Computed values

1. Cd3ZnS2Te2 (P3m1): DFT-PBEsol elastic constant C44 13.00 GPa, Poisson's ratio (Hill average) 0.357, longitudinal speed of sound in a polycrystal 3.677 km/s, transverse speed of sound in a polycrystal 1.736 km/s, elastic Debye temperature 192.2 K
2. CoAl3 (P63/mmc): MEAM (force field) shear modulus (Hill average) 40.52 GPa, Young's modulus (Hill average) 107.6 GPa, elastic constant C11 170.9 GPa, elastic constant C12 108.2 GPa, elastic constant C13 44.81 GPa, elastic constant C33 201.3 GPa
3. Cs2NiCl5 (I4mm): SOGGA volume 31.2 Å³ per atom
4. Y3Zn2Si4 (C2/m), (001) facet, film 15.7 angstroms in thickness: DFT (r2SCAN) density of states within about 0.2 eV of the Fermi level 0.333 states/eV per atom
5. MoReS4 (C2/m): rev-vdW-DF2 density of states within about 0.4 eV of the Fermi level 0.431 states/eV per atom
6. CsK3Au2Sb2 (Pm), neutral Au on the K site (site 3 of 3), calculated in a cell of 32 atoms: DFT-PBEsol calculated widest gap near the Fermi level 0.936 eV, calculated gap between filled and empty levels 0.936 eV
7. Sr2Pt4AlGe3 (P-4m2), In substitutional on Ge (4-fold site), 1 out of 12: DFT (LDA) (remark: doubtful: it includes the strain energy of another functional's geometry) substitution energy 0.44 eV
8. MnRhTe, (110) film, about 11 Å thick (on the ordered crystal's own axes), with Cd for the outermost Mn: DFT-PBEsol work function 4.44 eV
9. TiNb (P4/nmm), (110) facet, film 4.6 angstroms in thickness: DFT-PBEsol surface energy 2.05 J/m²
10. La6CO5 (C2/m), neutral interstitial H, relative to the pure elements, supercell of 36 atoms: MACE-MPA-0 (machine-learned potential) formation energy -0.15 eV
11. Y6BSe3S2 (C2/m), (010) facet, film 11.7 angstroms in thickness: rev-vdW-DF2 (remark: doubtful: it includes the strain energy of another functional's geometry) surface energy 1.11 J/m²
12. MgAg2SnSe4 (I-42m), As substituting for Se, 25% As: hybrid DFT (HSE06) calculated widest gap near the Fermi level 0.310 eV, calculated gap between filled and empty levels 0.000 eV